Calculated properties

In3PAs2 in P3m1, uniaxial strain ∥ [0001]: +1% / DFT-PBE / energy relative to the unstrained structure: 0.774 meV/atom / σ (uniaxial, tension positive): 0.873 GPa
SnSi4C5 in I-4m2, +1.5% (001) biaxial strain / DFT-PBE / energy relative to the unstrained structure: 5.774 meV/atom / average of the two in-plane principal stresses (tension taken as positive): 5.307 GPa
scandium indium aluminum nitride ScInAl2N4 in I-4, -3% (001) biaxial strain / optB88-vdW / energy relative to the unstrained structure: 14.08 meV/atom / average of the two in-plane principal stresses (tension taken as positive): -6.080 GPa
MgZn4S4Se in R3m, -0.75% (10-10) biaxial strain / MACE-MPA-0 (machine-learned potential) / energy relative to the unstrained structure: 0.842 meV/atom / average of the two in-plane principal stresses (tension taken as positive): -0.841 GPa
strontium titanium tin oxide Sr3Ti2SnO9 in P4/mmm, +1.5% (001) biaxial strain / SevenNet-l3i5 (machine-learned potential) / energy relative to the unstrained structure: 5.699 meV/atom / average of the two in-plane principal stresses (tension taken as positive): 4.624 GPa
θ-alumina in C2/m, -4.5% (001) biaxial strain / DFT-PBEsol / energy relative to the unstrained structure: 37.94 meV/atom
B2 CuPd, +2% (001) biaxial strain / SevenNet-0 (machine-learned potential) / energy relative to the unstrained structure: 0.348 meV/atom / average of the two in-plane principal stresses (tension taken as positive): 0.274 GPa
AlH3 in R-3c, +2% uniaxial strain along [0001] / PET-OMAD-S (machine-learned potential) / energy relative to the unstrained structure: 0.784 meV/atom / σ (uniaxial, tension positive): 1.706 GPa
B2 LuIr, +1% (001) biaxial strain / DFT-PBEsol / energy relative to the unstrained structure: 2.649 meV/atom / average of the two in-plane principal stresses (tension taken as positive): 2.499 GPa
BaTeF6 in Fdd2, uniaxial strain ∥ [010]: +1% / DFT-PBEsol / energy relative to the unstrained structure: 0.136 meV/atom / σ (uniaxial, tension positive): 0.606 GPa
rock-salt hafnium carbide in Fm-3m, -0.5% (001) biaxial strain / SevenNet-0 (machine-learned potential) / energy relative to the unstrained structure: 1.209 meV/atom / average of the two in-plane principal stresses (tension taken as positive): -3.121 GPa
B2 CoGa in Pm-3m, +0.8% uniaxial strain along [111] / PET-MAD-S 1.6 (machine-learned potential) / energy relative to the unstrained structure: 0.582 meV/atom / σ (uniaxial, tension positive): 2.015 GPa
BST50 in P4mm, +1.5% (001) biaxial strain / rigid-ion Morse (force field) (remark: doubtful) / energy relative to the unstrained structure: 3.858 meV/atom / average of the two in-plane principal stresses (tension taken as positive): 3.239 GPa
SnGeSeTe in Pmm2, +0.75% (001) biaxial strain / DFT-PBEsol / energy relative to the unstrained structure: 0.892 meV/atom / average of the two in-plane principal stresses (tension taken as positive): 0.761 GPa
Mg2ZnO3 in P-3m1, -0.75% biaxial strain in the (0001) plane / DFT-PBEsol / energy relative to the unstrained structure: 1.390 meV/atom / average of the two in-plane principal stresses (tension taken as positive): -2.868 GPa
BiScSTe2, two-dimensional crystal, strained +1% along both in-plane axes / DFT-r2SCAN / energy relative to the unstrained structure: 1.474 meV/atom / average in-plane stress (tensile positive): 0.869 N/m